r²SCAN+rVV10 gives the Ti_{i} defect in MgZnSe2 (No. 115) (an ordered alloy) (remark: the spin is unsure; a lower state may be missing) a Ti local moment for q = +1 (PAW sphere) of 1.98 Bohr magnetons.